DFT results

1. interstitial H near the interface of Al2O3 on In0.5Ga0.5As(110), 6.0 Å into the amorphous Al2O3 from interface 2, the lower (110) face of In0.5Ga0.5As against Al2O3, bonded to 1 O at charge +1, bonded to 2 Al at charge -1: HISS (remark: one site in one model; includes a wider rearrangement of the stack; its depth differs with its charge; the same calculation in HSE06 missed its lab check) transition level above valence band of In0.5Ga0.5As (+1/-1) 0.30 eV